| Formula | Symmetry | System | Method | Remark | Result | experiment |
|---|---|---|---|---|---|---|
| ZrO<sub>2</sub>:(Y,V) in the polar Pca2₁ phase, on 9.38% and 9.38% of cation sites respectively | - | no applied stress, one SQS realization with cell contents Zr<sub>26</sub>Y<sub>3</sub>V<sub>3</sub>O<sub>64</sub> | r²SCAN | not checked against measurements; the polar phase is strongly distorted | lattice parameter a 5.356 Å; unit-cell parameter b 5.071 Å; c-axis lattice constant 5.115 Å | - |
| rutile-phase TiO<sub>2</sub> containing 2 Al in place of Ti and 1 vacant O site per 16 formula units | - | lowest arrangement found, (101) film strained 50% of the way to the lattice of IrO2, space group Cm, the ideal rutile cell's axes | DFT-LDA | not checked against measurements; the rutile cell can't hold a distortion that may lower it; functionals give different space groups; for one orientation of the dopants | lattice parameter a 4.562 Å; b lattice parameter 4.488 Å; c lattice parameter 2.916 Å; V/f.u. 29.85 Å³; largest deviation of α, β or γ from 90° 1.0 ° | - |
| RP-structured Ca<sub>3</sub>Ti<sub>2</sub>O<sub>7</sub> | - | (001) film at 0% biaxial strain, space group Cmc21, the ideal Ruddlesden-Popper cell's axes a ≤ b | GGA-PBEsol | not checked against measurements | lattice parameter a 3.827 Å; b lattice parameter 3.827 Å; c lattice parameter 19.253 Å; V/f.u. 140.97 Å³; avg. ∠M–X–M (X = anion linking MX₆ octahedra) 155.8 ° | - |
| AlN (wurtzite), Sc content 25% of cation sites | - | film orientation (0001), 0% biaxial strain, Al<sub>36</sub>Sc<sub>12</sub>N<sub>48</sub> simulation cell, one quasi-random structure | DFT-LDA | not checked against measurements | lattice parameter a 3.203 Å; c-axis lattice constant 4.940 Å | - |
| ferroelectric orthorhombic (Pca2_1) Hf<sub>0.5</sub>Zr<sub>0.5</sub>O<sub>2</sub> with 3.12% uncompensated oxygen vacancies (per O site) | - | film orientation (001), +2% biaxial strain, Hf<sub>16</sub>Zr<sub>16</sub>O<sub>62</sub> simulation cell, one quasi-random structure | r²SCAN | not checked against measurements | lattice parameter a 5.366 Å; unit-cell parameter b 5.154 Å; c-axis lattice constant 5.002 Å | - |
| polar o-ZrO<sub>2</sub> co-doped with cation-site Gd (6.25%) and anion-site F (3.12%) | - | no applied stress, one SQS realization with cell contents Zr<sub>30</sub>Gd<sub>2</sub>O<sub>62</sub>F<sub>2</sub> | r²SCAN | not checked against measurements | lattice parameter a 5.309 Å; unit-cell parameter b 5.099 Å; c-axis lattice constant 5.127 Å | - |
| wurtzite GaN with Er on 8.33% of the cation sites | - | stress-free, one quasi-random Ga44Er4N48 cell | GGA-PBEsol | not checked against measurements | lattice parameter a 3.232 Å; c-axis lattice constant 5.218 Å | - |
| rutile TiO2 with 1 Ca for Ti and 2 interstitial H in 16 formula units | - | lowest arrangement found, stress-free, space group P1, the ideal rutile cell's axes a ≤ b | DFT-LDA | not checked against measurements; the rutile cell can't hold a distortion that may lower it | lattice parameter a 4.506 Å; b lattice parameter 4.667 Å; c lattice parameter 2.961 Å; V/f.u. 31.12 Å³; largest deviation of α, β or γ from 90° 1.3 ° | - |
| Hf<sub>0.5</sub>Zr<sub>0.5</sub>O<sub>2</sub>:(Al,Ta) in the polar Pca2₁ phase, on 3.12% and 3.12% of cation sites respectively | - | no applied stress, one SQS realization with cell contents Hf<sub>15</sub>Zr<sub>15</sub>AlTaO<sub>64</sub> | r²SCAN | not checked against measurements | lattice parameter a 5.268 Å; unit-cell parameter b 5.032 Å; c-axis lattice constant 5.066 Å | - |
| Hf-substituted perovskite SrTiO<sub>3</sub> (1 Hf on Ti sites per 4 formula units) | - | P4 phase, (001) film, biaxial strain of -2%, a ≤ b in pseudocubic notation | DFT-LDA | not checked against measurements; for one orientation of the dopants | lattice parameter a 3.825 Å; b lattice parameter 3.825 Å; c lattice parameter 3.995 Å; V/f.u. 58.44 Å³; avg. ∠M–X–M (X = anion linking MX₆ octahedra) 166.8 ° | - |
| cerium-doped ZrO<sub>2</sub> in the polar Pca2_1 phase, Ce on 12.5% of cation sites | - | film orientation (001), 0% biaxial strain, Zr<sub>28</sub>Ce<sub>4</sub>O<sub>64</sub> simulation cell, one quasi-random structure | r²SCAN | not checked against measurements | lattice parameter a 5.323 Å; unit-cell parameter b 5.123 Å; c-axis lattice constant 5.155 Å | - |
| planar-constrained hexagonal h-Al<sub>0.75</sub>Sc<sub>0.25</sub>N doped with Ge on 18.8% of cation sites and charge-balanced by 6.25% cation vacancies | - | no applied stress, one SQS realization with cell contents Al<sub>24</sub>Sc<sub>12</sub>Ge<sub>9</sub>N<sub>48</sub> | DFT-LDA | not checked against measurements | lattice parameter a 3.384 Å; c-axis lattice constant 4.268 Å | - |
| ZB AlN containing 33.3% calcium and 16.7% tantalum (cation basis) | - | no applied stress, one SQS realization with cell contents Al<sub>24</sub>Ca<sub>16</sub>Ta<sub>8</sub>N<sub>48</sub> | r2SCAN+rVV10 | not checked against measurements | lattice parameter a 4.722 Å | - |
| GaN (wurtzite), Ca content 12.5% and Ti content 12.5% of cation sites | - | no applied stress, one SQS realization with cell contents Ga<sub>36</sub>Ca<sub>6</sub>Ti<sub>6</sub>N<sub>48</sub> | r2SCAN+rVV10 | not checked against measurements | lattice parameter a 3.273 Å; c-axis lattice constant 5.218 Å | - |
| a (101) superlattice of rutile TiO2 and SiO2 | - | 2 and 2 cation planes in turn, stress-free, space group P21/c, the ideal rutile cell's axes | DFT-LDA | not checked against measurements | lattice parameter a 4.340 Å; b lattice parameter 4.342 Å; c lattice parameter 2.822 Å; V/f.u. 26.59 Å³; largest deviation of α, β or γ from 90° 0.6 ° | - |
| InP | #216 | P = 4 GPa, hydrostatic and constant | GGA-PBEsol | - | lattice parameter a 5.776 Å | InP (B3, F-43m) at ambient pressure: a = 5.847 Å |
| polar orthorhombic (Pca21) HfO2 with Y on 3.12% of the cation sites and Ta on 3.12% of the cation sites | - | stress-free, one quasi-random Hf30YTaO64 cell | DFT-LDA | not checked against measurements | lattice parameter a 5.186 Å; unit-cell parameter b 4.983 Å; c-axis lattice constant 5.003 Å | - |
| polar orthorhombic (space group No. 29) HfO<sub>2</sub> with Sc on 6.25% of cation sites, compensating V_O on 1.56% and uncompensated V_O on 1.56% of O sites | - | no applied stress, one SQS realization with cell contents Hf<sub>30</sub>Sc<sub>2</sub>O<sub>62</sub> | r2SCAN+rVV10 | not checked against measurements | lattice parameter a 5.220 Å; unit-cell parameter b 5.013 Å; c-axis lattice constant 5.048 Å | - |
| perovskite SrHfO3 with 1 Ga for Hf and 1 Ta for Hf in 8 formula units | - | lowest arrangement found, stress-free, space group P-1, pseudocubic axes a ≤ b ≤ c | r2SCAN+rVV10 | not checked against measurements | lattice parameter a 4.039 Å; b lattice parameter 4.041 Å; c lattice parameter 4.049 Å; V/f.u. 66.09 Å³; avg. ∠M–X–M (X = anion linking MX₆ octahedra) 160.4 °; largest deviation of α, β or γ from 90° 0.1 ° | - |
| GaN, layered hexagonal, buckling suppressed by constraint, Y dopant on 16.7% of cation sites | - | Ga<sub>40</sub>Y<sub>8</sub>N<sub>48</sub> SQS supercell, one configuration, coherent with wurtzite (0001) at -1% biaxial strain | r2SCAN+rVV10 | not checked against measurements | lattice parameter a 3.252 Å; c-axis lattice constant 5.303 Å | - |
| AlN (wurtzite), Be content 25% and Si content 25% of cation sites | - | no applied stress, one SQS realization with cell contents Al<sub>24</sub>Be<sub>12</sub>Si<sub>12</sub>N<sub>48</sub> | r²SCAN | not checked against measurements | lattice parameter a 3.004 Å; c-axis lattice constant 4.832 Å | - |
| rock-salt Al<sub>0.67</sub>Sc<sub>0.33</sub>N co-doped with 8.33 at.% Mg and 8.33 at.% Hf (cation basis) | - | no applied stress, one SQS realization with cell contents Al<sub>24</sub>Sc<sub>16</sub>Hf<sub>4</sub>Mg<sub>4</sub>N<sub>48</sub> | r2SCAN+rVV10 | not checked against measurements | lattice parameter a 4.284 Å | - |
| AlN, layered hexagonal, buckling suppressed by constraint, Lu dopant on 8.33% of cation sites | - | Al<sub>44</sub>Lu<sub>4</sub>N<sub>48</sub> SQS supercell, one configuration, coherent with wurtzite (0001) at -3% biaxial strain | r²SCAN | not checked against measurements | lattice parameter a 3.066 Å; c-axis lattice constant 4.784 Å | - |
| anatase TiO<sub>2</sub> supercell of 8 formula units with 1 Ca and 2 Ta substituting for Ti | - | space group P1, fully optimized lattice, most stable atomic arrangement found, axes referred to ideal anatase with a ≤ b | DFT-LDA | not checked against measurements | lattice parameter a 3.750 Å; b lattice parameter 3.812 Å; c lattice parameter 10.201 Å; V/f.u. 36.45 Å³; largest deviation of α, β or γ from 90° 0.7 ° | - |